First-principles data

Within HSE06, an O vacancy (VO) in rutile germanium(IV) oxide (charge +1, spin 1/2, about C2v symmetry, nucleus: O with 3 Ge at 1.86 to 1.95 Å, 1.86 Å from the atom with the most spin) (remark: this charge is never the stable one) is found to have an oxygen-17 hyperfine interaction tensor eigenvalue closest to zero of -130 MHz, a principal component of A(¹⁷O) with the second-largest magnitude of -132 MHz, a largest-magnitude principal value of the ¹⁷O hyperfine tensor of -175 MHz and a core contribution to the ¹⁷O Fermi contact term of 8.56 MHz. A Zn atom (bonded to 4 O; 3.85 Å from the defect) at an O vacancy holding two H (charge +2; as one H on metal and a hydroxyl; the missing O was bonded to 1 In and 3 Zn; nearest metals Zn at 2.0 Å, Zn at 2.0 Å, In at 2.1 Å, Zn at 2.4 Å and Zn at 3.6 Å) in In-Ga-Zn oxide (amorphous, 1:1:2 metal atomic ratio) was studied in r²SCAN (remark: not checked against measurements; a learned potential made the glass; without the cell's charged background, about 0.2 eV higher per unit of positive charge; with the core hole its sign may differ), where its Zn 1s BE shift (initial state only) vs. mean Zn BE of the defect-free film equals 0.01 eV and its initial-state contribution to the Zn 1s binding energy shift, referenced to the same atom with no defect present equals 0.07 eV. Within HSE06, an N vacancy near the interface of Al2O3 on Al0.25Ga0.75N(0001) (6.1 Å into the Al0.25Ga0.75N from interface 2, the N face, (000-1), of Al0.25Ga0.75N against Al2O3, at a site bonded to 1 Al + 3 Ga) (remark: one site in one model; this method missed its lab check) is found to have an isotropic Ga-69 hyperfine coupling constant of the atom with the largest spin density, charge state +2 of 66.5 MHz. Within B2GP-PLYP-D3(BJ)//ωB97X-D3(BJ), SH⁻ formation from gaseous MgCl(SH) by electron-induced ion-pair dissociation, leaving MgCl⁺ (remark: not checked against measurements) is found to have a thermochemical reaction threshold ΔE(0 K) of 9.03 eV. The reaction Ru(tmm)(CO)3 → Ru(tmm)(CO)2* + CO (Ru(tmm)(CO)3 = tricarbonyl(trimethylenemethane)ruthenium) at a full inhibitor layer of (dimethylamino)trimethylsilane (bound by SiMe3(NMe2) + H* → SiC3H9* + C2H7N; 2.0 per nm²) on beta-Si$_{3}$N$_{4}$ (0001) with 6.0 OH and 6.0 NH groups per nm² (A = 1.50 nm² per cell) was studied in r2SCAN+rVV10 (remark: not checked against measurements; the slab has a lower form), where its final-state energy with products adsorbed, relative to reactants at infinite separation equals 2.08 eV and its energy of the separated products relative to the separated reactants equals 2.08 eV. Within DD-r2SCAN, a vacancy of O in monoclinic HfO2 in P21/c (on the O site with 3 Hf neighbours at a mean 2.08 Å, net spin 0 μB at charge +2 and 1 μB at charge +1) (remark: such values missed their lab check) is found to have a vertical emission energy for radiative electron capture at charge state +2 of 1.22 eV and a vertical optical ionization energy, electron to the conduction band, initial charge state +1 of 3.83 eV. Within r2SCAN+rVV10//rev-vdW-DF2, MoO2 adsorbed on Si-terminated hexagonal MoSi2(10-11) (remark: the same calculation in rev-vdW-DF2 missed its lab check) is found to have an adsorption energy (negative values indicate binding) of -6.22 eV and a formation energy referenced to solid Mo and gas-phase H$_{2}$O and H$_{2}$ of -1.78 eV. A C atom (in C10H28N5Ta; bonded to 3 H and N; one of 9 alike) of reacted Ta(NMe2)5 (split into C10H28N5Ta (on Ir and O) and 2 × H (on Ir)) on p(2×2)-O/Ir(111) (0.25 ML, fcc hollow) (coverage = 0.98/nm2) was studied in r2SCAN ΔSCF on r2SCAN+rVV10 geometries (remark: not checked against measurements; other products may be lower), where its C 1s binding energy shift relative to C bonded to 3 H and N in gas-phase Ta(NMe2)5, with the work function of the adsorbate-free surface added equals 0.68 eV, its initial-state part of the C 1s shift (relative to C bonded to 3 H and N in gaseous Ta(NMe2)5, after adding the adsorbate-free surface's work function) equals 1.91 eV and its final-state (screening) part of the C 1s shift (relative to C bonded to 3 H and N in gaseous Ta(NMe2)5, after adding the adsorbate-free surface's work function) equals -1.23 eV. Within r2SCAN+rVV10, the reaction Mo(cht)(CO)3 → C10H7MoO3* + H* (by C-H scission; Mo(cht)(CO)3 = tricarbonyl(cycloheptatriene)molybdenum) at a full inhibitor layer of 3-hexyne (bound by hexyne → C6H9* + ½ H2; 3.4 per nm²) on bare tungsten(110) (A = 1.48 nm² per cell) is found to have a TS bond length of the reacting C–H pair of 1.48 angstrom, a TS bond length of the reacting H–W pair of 2.29 angstrom and a TS bond length of the reacting C–W pair of 2.28 angstrom. Within B2GP-PLYP-D3(BJ)//ωB97X-D3(BJ), the gas-phase ion-pair formation e⁻ + SnCl(OMe) → Sn(OMe)⁺ + Cl⁻ + e⁻ (remark: not checked against measurements) is found to have a thermochemical reaction threshold ΔE(0 K) of 7.00 eV. Within ωB97M-V//ωB97X-D3(BJ), the gas-phase dissociative ionization e⁻ + HfBr(NMe2)2 → HfBr(NMe2)⁺ + NMe2 + 2 e⁻ (remark: not checked against measurements) is found to have a thermochemical reaction threshold ΔE(0 K) of 10.44 eV. the aqueous conversion of [Cu(HO2)(OH)(H2O)3] (square pyramidal, doublet, ligand bound by 1 O, protonated at O) to [Cu(HO2)(OH)(H2O)2] (square planar, doublet, ligand bound by 1 O, protonated at O) (balanced by liquid water; ligand, in any protonation state: peroxide) was studied in r2SCAN-D4/SMD//B3LYP-D4 with no outer waters (remark: not checked against measurements), where its standard ΔG at 25 °C equals 2.5 kJ mol⁻¹.